SnAu2BaS4 (space group I222)
functional: r2SCAN+rVV10
largest eigenvalue of κ_lat (r2SCAN, phonon BTE, T = 300 K): 1.69 W/mK

In2Ag2TeSe3 (space group C2)
functional: DFT (r2SCAN)
largest eigenvalue of κ_lat (r2SCAN, phonon BTE, T = 300 K): 1.02 W/mK

ordered Mg0.4Cd0.6Se (space group I-4m2)
functional: DFT (r2SCAN)
largest eigenvalue of κ_lat (r2SCAN, phonon BTE, T = 300 K): 6.06 W/mK

Sn2CdBeP4 (space group I-4)
functional: r2SCAN+rVV10
largest eigenvalue of κ_lat (r2SCAN, phonon BTE, T = 300 K): 19.31 W/mK